Simulation summary

Formula	System	Method	Remark	Result
pristine monoclinic ZrO2(-111)	Si atom (in C3H9Si; bonded to 3 C, and to O of the surface) of the adsorbed product of the step SiMe3(NMe2) → SiMe3* + NMe2*, coverage 0.75 per nm²	HSE06 ΔSCF on r2SCAN+rVV10 geometries	not checked against measurements; the product may have lower forms	binding-energy shift ΔEB of the Si 2p3/2 level from that of Si bound to N and 3 C in gaseous (CH3)3SiN(CH3)2 0.07 eV
OH-terminated α-cristobalite SiO2(101) bearing 4.9 single Si–OH groups per square nanometer	Si atom (in Cl2HSi; bonded to H and 2 Cl, and to O of the surface) of the adsorbed product of the step O-H* + SiHCl3 → O-SiHCl2* + HCl, coverage 0.61 per nm²	HSE06 ΔSCF on r2SCAN+rVV10 geometries	not checked against measurements; the product may have lower forms	Si 2p3/2 CLS (ref. Si bonded to H and 3 Cl in SiHCl3 gas) -0.22 eV
Ru(0001) surface with a 1/4 ML p(2×2) oxygen adlayer in hcp hollow sites	Si atom (in C6H14NSi; bonded to N, and to O and 2 Ru of the surface) of reacted SiH3(NiPr2) (split into C6H14NSi (on O and Ru) and 3 × H (on Ru)), coverage 0.99 per nm²	PBEsol ΔSCF on r2SCAN+rVV10 geometries	not checked against measurements; other products may be lower	Si 2p3/2 XPS chemical shift vs. Si bonded to 3 H and N in the free SiH3(NiPr2) molecule, corrected by adding the work function of the surface without the adsorbate -1.06 eV
(2×1)-reconstructed Si(100) surface with one Si–OH and one Si–H per dimer, all Si–OH on the same side of the row	Si atom (in C3H9Si; bonded to 3 C, and to O of the surface) of the adsorbed product of the step O-H* + SiMe3(NMe2) → O-SiMe3* + HNMe2, coverage 0.85 per nm²	PBEsol ΔSCF on r2SCAN+rVV10 geometries	not checked against measurements; the product may have lower forms	binding-energy shift ΔEB of the Si 2p3/2 level from that of Si bound to N and 3 C in gaseous (CH3)3SiN(CH3)2 -0.56 eV
bare α-Al2O3(0001)	Si atom (in C6H16NSi; bonded to 2 H and N, and to O of the surface) of reacted SiH3(NiPr2) (split into C6H16NSi (on Al and O) and H (on Al)), coverage 0.73 per nm²	HSE06 ΔSCF on r2SCAN+rVV10 geometries	not checked against measurements; other products may be lower	Si 2p3/2 photoelectron binding-energy shift ΔEb, taking Si bonded to 3 H and N in gaseous SiH3(NiPr2) as zero 0.69 eV
bare (110) face of RuAl	Si atom (in Cl2Si; bonded to 2 Cl, and to Ru of the surface) of reacted SiCl4 (split into Cl2Si (on Ru) and 2 × Cl (on Al and Ru)), coverage 1.00 per nm²	PBEsol ΔSCF on r2SCAN+rVV10 geometries	not checked against measurements; other products may be lower	work-function-corrected Si 2p3/2 binding energy shift vs. Si with 4 bonded Cl neighbours in SiCl4 vapour (Φ of the adsorbate-free surface added) -4.42 eV
W(110) (clean surface)	Si atom (in Cl2Si; bonded to 2 Cl, and to 4 W of the surface) of reacted Si2Cl6 (split into ClSi (on W), Cl2Si (on W) and 3 × Cl (on W)), coverage 0.88 per nm²	PBEsol ΔSCF on r2SCAN+rVV10 geometries	not checked against measurements; other products may be lower	EB(Si 2p3/2) + Φ(adsorbate-free surface) − EB(Si 2p3/2, Si bonded to 3 Cl and Si in Si2Cl6 gas) -3.88 eV
Mo(110) (clean surface)	Si atom (bonded to 4 O, and to Mo of the surface) of intact adsorbed Si(OEt)4, coverage 0.89 per nm²	r2SCAN ΔSCF on r2SCAN+rVV10 geometries	not checked against measurements; partly dissociated, with a bond stretched by over 18%	core-level Si 2p3/2 binding-energy shift (relative to Si bonded to 4 O in gaseous Si(OEt)4, after adding the adsorbate-free surface's work function) -1.30 eV; initial-state part of the Si 2p3/2 shift (relative to Si bonded to 4 O in gaseous Si(OEt)4, after adding the adsorbate-free surface's work function) 1.68 eV; final-state (screening) part of the Si 2p3/2 shift (relative to Si bonded to 4 O in gaseous Si(OEt)4, after adding the adsorbate-free surface's work function) -2.98 eV
am-InGaZnO4 with a surface OH concentration of 6.9 per nm²	Si atom (in C3H9Si; bonded to 3 C, and to O of the surface) of reacted SiMe3Cl (split into C3H9Si (on O) and Cl (on In)), coverage 0.86 per nm²	PBEsol ΔSCF on r2SCAN+rVV10 geometries	not checked against measurements; one small patch, and a learned potential made the glass; the surface is metastable, as it has a lower form; other products may be lower	Si 2p3/2 CLS (ref.: Si bonded to 3 C and 1 Cl in gas-phase TMSCl) -0.84 eV
β-Si3N4(0001) surface with 6.0 NH2 and 6.0 NH groups per nm²	Si atom (in C2H9N2Si; bonded to H and 2 N, and to N of the surface) of the adsorbed product of the step N-SiH(NMe2)2* + NH3 → N-SiH(NH2)(NMe2)* + HNMe2 (earlier: SiH(NMe2)3 binds at N-H and loses NMe2 as HNMe2), coverage 0.67 per nm²	HSE06 ΔSCF on r2SCAN+rVV10 geometries	not checked against measurements; the product may have lower forms	core-level Si 2p3/2 binding-energy shift (relative to Si bonded to H and 3 N in gaseous SiH(NMe2)3) -1.09 eV
hydroxylated monoclinic HfO2(001), with 7.6 bridging OH per nm²	Si atom (in C3H9Si; bonded to 3 C, and to O of the surface) of reacted SiMe3Cl (split into C3H9Si (on O) and Cl (on Hf)), coverage 0.95 per nm²	r2SCAN ΔSCF on r2SCAN+rVV10 geometries	not checked against measurements; other products may be lower	Si 2p3/2 CLS (ref.: Si bonded to 3 C and 1 Cl in gas-phase TMSCl) -1.03 eV; initial-state part of the Si 2p3/2 shift (relative to Si bonded to 3 C and Cl in gaseous SiMe3Cl) 0.03 eV; final-state (screening) part of the Si 2p3/2 shift (relative to Si bonded to 3 C and Cl in gaseous SiMe3Cl) -1.06 eV
bare CoSi2(111) slab whose topmost trilayer is Si–Co–Si	Si atom (bonded to 3 H and N; one of 3 alike) of intact adsorbed trisilylamine, coverage 0.91 per nm²	PBEsol ΔSCF on r2SCAN+rVV10 geometries	not checked against measurements; at best metastable, as a reacted form is lower	Si 2p3/2 XPS chemical shift vs. Si bonded to 3 H and N in the free SiH3(NSi2H6) molecule, corrected by adding the work function of the surface without the adsorbate -0.85 eV